Simulation summary

1. KTa(BO3)2 (space group R-3m, no. 166): r²SCAN volume 12.6 Å³/atom
2. RbPd3O6 (space group Cm): HSE06+D3 theoretical least direct gap 2.08 eV, density 5.29 g/cm³, energy above competing phases 68 meV/atom
3. Ni2CoO2(BO3) (space group P2/m): r²SCAN net magnetic moment 0.00 μB/atom
4. YFeCo3B (space group P6/mmm, no. 191): r²SCAN magnetisation 0.00 T, size of the spin polarisation at Fermi level 0.0 %, lead of parallel spins over the best other order -8 meV per magnetic atom; vs experiment: saturation moment per atom 0.717 μB
5. SrBe3O4 (space group P6_322, no. 182): r²SCANh net magnetic moment 0.00 μB/atom
6. K4BaO3 (space group Imm2): HSE06 theoretical band gap 2.75 eV
7. MgZnS2 (space group Pmc2_1, no. 26): r²SCAN formation energy -1.30 eV/atom
8. ThMoB4 (space group Cmmm, no. 65): PBEsol formation energy -0.62 eV/atom
9. Sr3Ir2O9 (space group R-3m): r²SCAN density 7.43 g/cm³, energy above competing phases 1 meV/atom, cohesive energy 5.11 eV/atom
10. Cs3AgSe2 (space group Ibam, no. 72): r²SCAN theoretical band gap 1.90 eV
11. CsAg2AuTe2 (space group P-1, no. 2): r²SCAN+rVV10 volume 31.0 Å³/atom
12. Sr2Gd2O5 (space group R-3m, no. 166): r²SCAN volume 15.6 Å³/atom
13. manganese(II) orthovanadate (Mn3V2O8) (space group R-3m, no. 166): r²SCAN+U net magnetic moment 0.38 μB/atom
14. LaTh2O4N (space group R3m): HSE06 theoretical band gap 4.18 eV
15. M-europium tantalate: PBEsol energy to lift an f electron into the empty bands, in the Hubbard-I limit 8.3 eV
16. Sr2ZrSnO6 (space group P2_1/c, no. 14): DD-r²SCANH with spin-orbit coupling theoretical band gap 7.14 eV